BeCaO2 [I-42d] / PET-OMat-S (machine-learned potential) (remark: without LO-TO splitting) / top zone-centre optical mode: 677 cm-1
Co2NiGa [P4/mmm, No. 123] / DFT (PBEsol) / average DOS within approximately ±0.2 eV of the Fermi level: 1.293 states/eV per atom / Fermi-surface average of v_F: 1.673 10⁵ m/s / near-E_F spin polarization: -78.71 % / largest single-site spin moment (m_max): 1.391 μ_B
Sc3Co4Zn [R-3m, No. 166] / TPSS / average DOS within approximately ±0.2 eV of the Fermi level: 0.502 states/eV per atom
InB2P2Sb [P3m1, No. 156] / r2SCAN meta-GGA / average DOS within approximately ±0.2 eV of the Fermi level: 0.091 states/eV per atom
NiAs-type BeTe [P63/mmc] / HSE06 hybrid DFT / average DOS within approximately ±0.2 eV of the Fermi level: 0.091 states/eV per atom
Hf2WAl2Ga [C2/m, No. 12] / HISS+SOC / calculated E_g: 0.00 eV
Mg8SSe7 [P3m1, No. 156] / SevenNet-0 (machine-learned potential) / K_0: 47 GPa
VTe2 [R3m], at 0.5 GPa / DFT-LDA (remark: doubtful: differences from other cells or methods may come from unequal k-meshes, smearings or other settings) / total magnetic moment per atom: 0.20 μB per atom